[r²SCAN+rVV10 with HSE06 band edges] CuGaTeSe in Cc: p-type pinning energy E_pin(p) − E_VBM = -0.26 eV, n-type pinning energy below the conduction band minimum = 0.64 eV
[r²SCAN+rVV10] ordered Cd0.25Zn0.75Se (0 0 1) surface in Amm2, terminated by half a layer of CdZn, with 2 Se beneath, from the bulk band edges: ionization energy = 5.51 eV
[DFT (r2SCAN)] DyZn5 (0001) surface in P6/mmm, terminated by 3 Zn, with DyZn2 beneath: work function φ = 4.80 eV
[r²SCAN with HSE06 band edges] CaNb2O4 in Pbcm, Cl(O), site 4d at 0.49 0.64 0.25, in the growth that favours it most (remark: further charges may be stable): formation energy with the Fermi level at midgap = 2.69 eV
[hybrid DFT (HSE06)] LaS2 in Pnma, (010) surface, ending in S over La, from the bulk band edges: E_vac − E_CBM = 4.67 eV
[r²SCAN with HSE06 band edges] Sc11Nb3O24 in P1, H(i), in the growth that favours it most: defect formation energy at the valence band maximum (q = +1) = -2.07 eV, defect formation energy at the valence band maximum (q = -1) = 5.27 eV
[r²SCAN with HSE06 band edges] ZnGa3ON3 in P1, V(N), site 1a at 0.15 0.33 0.44, in equilibrium with the phases into which the crystal would decompose (remark: further charges may be stable): defect formation energy at the valence band maximum (q = +3) = -0.65 eV, defect formation energy at the valence band maximum (q = +2) = -0.23 eV, defect formation energy at the valence band maximum (q = +1) = 0.04 eV, defect formation energy at the valence band maximum (q = 0) = 2.58 eV, defect formation energy at the valence band maximum (q = -1) = 5.53 eV
[r²SCAN with HSE06 band edges] Bi2ZnZrO6 in R3, H(i), in the growth that favours it most: defect formation energy at the valence band maximum (q = +1) = -1.57 eV, defect formation energy at the valence band maximum (q = -1) = 4.49 eV
[hybrid DFT (HSE06)] bulk 2H-WS2, interstitial H (H(i)) diffusion, 1- charge state (remark: r2SCAN's barrier changed by -0.10 eV from the smaller supercell to the larger, so it may not be converged in the cell's size; this method missed its lab check): ΔEm for migration in the (0 0 1) plane = 0.50 eV
[r²SCAN+rVV10] Pb0.486Ba0.514Se in Fm-3m, random substitutional alloy: E_form = -1.54 eV/atom
[DFT (r2SCAN)] Cd2(SO4)(OH)2 in C2/c, self-localized electron (remark: no self-trapped carrier was found): polaron binding energy = 0.00 eV
[DFT (r2SCAN)] CoPt4 in I4/mmm, (101) surface, ending in half a plane of Co over Pt: surface energy γ = 1.94 J/m²